compound & space group & system & method & remark & result \\
\hline
Li$_{3}$NbS$_{4}$ & P$\bar{4}$3m, No. 215 & point defect $\mathrm{Ga_{Li}}$, doped with 16.7% gallium & r2SCAN & - & average of the 4 shortest interatomic distances from the doping site 2.710 Å; change in average atomic volume 6.278 % \\
SiO$_{2}$ & I$\bar{4}$m2, No. 119 & point defect $\mathrm{Bi_{Si}}$ (site 2 of 2), doped with 10% bismuth & PBEsol & - & average of the 4 shortest interatomic distances from the doping site 2.099 Å; change in average atomic volume 1.435 % \\
RbLiS & P4/nmm, No. 129 & point defect $\mathrm{Cl_{S}}$, substituted fraction x = 1/8 & PBEsol & - & average of the 4 shortest interatomic distances from the doping site 2.645 Å; change in average atomic volume 42.53 % \\
CdZnSSe & P3m1 & Ga substituting for Cd (site 1 of 3), 1 in 9 & LDA & doubtful & average of the 4 shortest interatomic distances from the doping site 2.390 Å \\